DFT results

Task: estimate the MACE-MPA-0 (machine-learned potential) result for triclinic ordered Ba₀.₅Sr₀.₅In₂O₄ (space group P1).
Answer: minimum optical phonon frequency ω_min at the Γ point (imaginary modes negative) 64.95 cm⁻¹

Task: estimate the MACE-MPA-0 (machine-learned potential) result for monoclinic Cu₃Au₂YO₆ (space group C2/m).
Answer: minimum optical phonon frequency ω_min at the Γ point (imaginary modes negative) 45.63 cm⁻¹